Simulation summary

compound	symmetry	system	experiment	theory	remark	surface energy σ [J/m^2]
CaSrO4	I422	(100) surface, 7.3 Å film	-	PET-OMAD-S (machine-learned potential)	-	0.99
(10-10) ZrTaC2 surface	R-3m	4.6 Å film	-	DFT-PBEsol	-	4.08
(111) fcc Ti surface	-	19.0 Å film	Ti (phase not stated): mean surface energy = 1.7 J/m² (high temperature, printed temperature unit doubtful)	DFT-PBE	-	1.83
(010) FeB4 surface	Pnnm	7.9 Å film	-	DFT-PBEsol	doubtful	3.92